gas-phase reaction Hf(NMe2)3(Me-amd) → Hf(NMe2)3 + Me-amd, Me-amd: N,N'-dimethylacetamidinato; ωB97M(2)//PBE0-D3(BJ) (remark: not checked against measurements); ΔH$_{diss}$(298 K) of the bond: 481.8 kJ/mol
gaseous Ru(HCOO)(dmpd), dmpd: 2,4-dimethylpentadienyl; ωB97X-D3(BJ); dipole moment: 2.14 D
Cu2Sb (P4/nmm), r2SCAN structure; PBEsol; ⟨v$_{F}$⟩: 9.68 ×10⁵ m/s
amorphous Al$_{2}$O$_{3}$ with 7.2 OH per 100 Å² of surface, tetrakis(dimethylamido)titanium adsorbed, 10 Pa gas pressure, 1.11 nm² cell; transition-state theory on optB88-vdW//r²SCAN+rVV10 (remark: not checked against measurements; one patch of a glass that a learned potential made; the slab has a lower form); log10(equilibrium coverage) of the molecularly adsorbed species at 250 °C, as a fraction of sites and with reactions neglected: -3.2
vitreous Hf$_{2}$Si$_{2}$O$_{5}$N$_{2}$, reaction Hf-O + H2O → Hf-OH + H-O of one molecule with one Hf-O bond, for one typical 2.11 Å bond joining the target Hf (neighbors: 4 O, 2 N) to the leaving O (neighbors: 1 Si, 2 Hf, angles to this bond 97° and 100°); r²SCAN+rVV10 (remark: a learned potential made the glass; other bonds change too; the attacked bond doesn't fully break); ZPE correction to the reaction energy (from the gas-phase molecule and pristine glass): 0.13 eV
the gas-phase dissociative ionization e⁻ + ZrClBr2 → ZrBr2⁺ + Cl + 2 e⁻; B2GP-PLYP-D3(BJ)//ωB97X-D3(BJ) (remark: not checked against measurements); 0 K thermochemical limit for the reaction: 12.38 eV
(2×2) phase of fcc-site O on Ir(111) at 1/4 ML coverage, C atom (bonded to H, 2 C and Hf; one of 5 alike) of intact adsorbed HfCp(NMe2)3, surface coverage 0.98 nm⁻²; r²SCAN ΔSCF on r²SCAN+rVV10 geometries (remark: its lab check passed, but had no case like this); BE(C 1s) relative to the Fermi edge with single-line experimental calibration: 284.51 eV
amorphous-phase InGaZnO$_{4}$, O atom (bonded to 2 In and 2 Zn; to 2 In and 1 Zn without the defect; 2.45 Å from the defect) at an O vacancy holding two H (charge 0; as one H on metal and a hydroxyl; the missing O was bonded to 3 In; nearest metals In at 2.0 Å, In at 2.1 Å, In at 2.3 Å, Zn at 3.0 Å and Zn at 3.2 Å); HSE06 on r²SCAN geometries (remark: such values missed their lab check; a learned potential made the glass; it may ionize in a larger cell; includes a lasting rearrangement of the glass); ¹⁷O quadrupole coupling constant (C_Q): -2.43 MHz
β-Si3N4 (P63/m), Sb migration by the interstitial mechanism, path: the lowest for long-range travel along one line, charge +1; PBEsol (remark: not checked against measurements); migration barrier: 0.09 eV; migration volume (positive if pressure raises the barrier): -0.1 Å^3; strain derivative of the migration barrier for biaxial strain in the (001) plane (tensile positive): -13 meV/%; strain coefficient of the migration energy under uniaxial tension along [100]: -4 meV/%
bare Ru(0001), bis(ethylcyclopentadienyl)ruthenium adsorbed on a full inhibitor layer of acetic acid (bound by AcOH → C2H3O2* + ½ H2; 7.6 per nm²), less one molecule per cell,, 1.57 nm² cell; r²SCAN+rVV10; smallest separation between an C atom of the molecule and an H atom of an inhibitor: 2.59 angstrom; precursor Ru height relative to the top of the undisturbed layer (highest heavy atom): 3.4 angstrom; net Bader charge of the adsorbed molecule: 0.01 e
Ar + Mo system (two neutral atoms in free space), lowest-lying state found, unrestricted orbitals; scalar-relativistic r²SCAN; ⟨S²⟩ value at R = 3.25 Å: 12; ⟨S²⟩ value at R = 3.5 Å: 12
methylated amorphous SiO2 (a model of SiOCH), with 2.8 Si-CH3 and 1.4 OH per nm², tricarbonyl(1,3-cyclohexadiene)ruthenium adsorbed, 1.45 nm² cell; rev-vdW-DF2//r²SCAN+rVV10 (remark: not checked against measurements; one patch of a glass that a learned potential made; the slab may have a lower form); ΔE$_{ads}$ for the molecularly adsorbed state (negative = stable): -0.60 eV
gaseous BiOCl⁺, doublet, cation of: chlorooxobismuth; ωB97X-D3(BJ); harmonic vibrational wavenumber (mode 1 of 3, in increasing order): 142 cm⁻¹; harmonic vibrational wavenumber (mode 2 of 3, in increasing order): 417 cm⁻¹; harmonic vibrational wavenumber (mode 3 of 3, in increasing order): 638 cm⁻¹
Ag at the Σ3 (112)[1$\bar{1}$0] twin (coherent, symmetric tilt) in bcc Mo, substitutional at Mo site, 2.74 solute atoms/nm²; PBEsol + Landauer transport (remark: the same calculation in r2SCAN missed its lab check on pure metals' clean boundaries; may not be converged); solute contribution to the specific grain boundary resistance: 0.136 fΩ m²; resistance–area product (RA): 0.784 fΩ m²; average probability of electron reflection: 49.3 %; specific Landauer conductance (per unit area): 0.6284 ×10¹⁵ S/m²
loss of Br⁻ from ScCl$_{2}$Br on gas-phase electron attachment to leave neutral ScCl$_{2}$; B2GP-PLYP-D3(BJ)//ωB97X-D3(BJ) (remark: not checked against measurements); 0 K thermochemical limit for the reaction: 1.43 eV
Al_i in amorphous MgAl$_{2}$O$_{4}$, +3 charge state, average over supercells; RPA on r²SCAN's orbitals (remark: not checked against measurements; a learned potential made the glass; a lower path may be missing; from 1 of 2 cells); r2SCAN-referenced change in the barrier to diffuse 10 Å away from the lowest site: 0.05 eV
O vacancy near the SiO$_{2}$/Si$_{3}$N$_{4}$ interface, distance to interface 2 = 5.2 Å, in a-SiO$_{2}$, Si coordination number 2, E$_{F}$ − E$_{VBM}$(a-Si$_{3}$N$_{4}$) = 0, μ from the O$_{2}$ molecule; r2SCAN (remark: one site in one model; not checked against measurements); formation energy of the +1 charge state: 6.20 eV; formation energy of the 0 charge state: 5.46 eV
polar orthorhombic Hf$_{0.5}$Zr$_{0.5}$O$_{2}$ (space group 29) with a cation-site Si fraction of 6.25%, -2% biaxially strained (111) film, disorder represented by a single Hf$_{15}$Zr$_{15}$Si$_{2}$O$_{64}$ SQS, concerted polarization flip along the tetragonal pathway; r2SCAN (remark: the same calculation in r2SCAN+rVV10 missed its lab check; the tetragonal structure is distorted; real films switch at far lower fields); intrinsic E$_{c}$ from the steepest slope of the path (forward): 16.7 MV/cm; intrinsic E$_{c}$ from the steepest slope of the path (backward): 10.9 MV/cm
a free-standing (110) film of 6 cation layers cut from tetragonal (P42/nmc) HfO2, indexed on a 3.6 × 3.6 × 5.2 Å cell, with 1 H2O taken up on each face per 26 Å² cell; r²SCAN on r²SCAN+rVV10 geometries (remark: the same calculation in r2SCAN+rVV10 missed its lab check; it may have no barrier to the lower form; the bare film was held to its symmetry; only metastable); mean H$_{2}$O uptake energy per molecule, relative to the adsorbate-free film (negative if downhill): -1.982 eV
interstitial H at the coincidence interface of B20 CoSi(001) with TiN(001), one solute per 0.77 nm² of interface, lattice-matched at 4:9 surface cells with a 0° twist, mismatch strain of -2.4% and -2.4% taken up by TiN; r2SCAN (remark: not checked against measurements; an idealized interface, with no sites tried inside the TiN; the host has moments that may be an artifact; the interface was relaxed in a higher electronic state); segregation energy for the energetically preferred site, interstitial solute in bulk CoSi as reference (negative = stable segregation): -0.74 eV
Sr-doped polar orthorhombic HfO$_{2}$ (Pca2₁) with Sr on 9.38% of cation sites and charge-compensating vacancies on 4.69% of O sites, at zero stress, single quasirandom Hf$_{29}$Sr$_{3}$O$_{61}$ supercell without domain walls, tensor axes: 1 long axis, 3 along P (P = 0 in fluorite); r2SCAN (remark: not checked against measurements; the polar phase is strongly distorted; functionals disagree widely); d$_{33}$,f of a substrate-clamped film along the c axis: -2.12 pm/V
gas-phase ion-pair formation e⁻ + PH2(SiMe3) → PH(SiMe3)⁺ (rearranged) + H⁻ + e⁻; CCSD(T)//ωB97X-D3(BJ) (remark: not checked against measurements); 0 K thermochemical limit for the reaction: 10.00 eV
gas-phase dissociative electron attachment e⁻ + CH2OMe → CH3OCH + H⁻, parent molecule: methoxymethyl radical; PBE0-D3(BJ)//ωB97X-D3(BJ) (remark: not checked against measurements); 0 K thermochemical limit for the reaction: 3.01 eV
4H-SiC (P6$_{3}$mc, #186), Y$_\text{Si}$, Wyckoff 2a site with 4 C neighbours, mean distance 1.88 Å, chemical potentials set to the elemental phases; rev-vdW-DF2 with HSE06 band edges (remark: not converged with the cell's size; not checked against measurements); defect formation energy with E$_{F}$ halfway between the VBM and CBM: 3.51 eV; favoured charge state with the Fermi energy at the middle of the band gap: -1 e